DFT results

At the r2SCAN meta-GGA level, BaCeN2 (P63/mmc) shows a calculated least direct gap of 1.18 eV.